Q: What does Boltzmann equation in r2SCAN give for dibarium titanate (C2/m) (temperature: 300)?
A: The directionally averaged lattice thermal conductivity κL at room temperature from the r2SCAN phonon BTE is 1.36 W/(m·K), the worst-direction phonon thermal conductivity kph at room temperature (Boltzmann transport, r2SCAN) is 1.22 W/(m·K), the highest-to-lowest directional ratio of lattice thermal conductivity κl at room temperature obtained by solving the BTE with r2SCAN force constants is 1.30, the average frequency-normalised phonon linewidth at room temperature (Boltzmann transport, r2SCAN) is 5.6 % and the coherence fraction κC/(κP + κC) at room temperature from r2SCAN BTE calculations is 26 %.

Task: estimate the Boltzmann equation in r2SCAN+rVV10 result for FeSi-type OsSi (P213) (temperature: 300).
Answer: directionally averaged lattice thermal conductivity κL at room temperature from the r2SCAN phonon BTE 17.23 W/(m·K)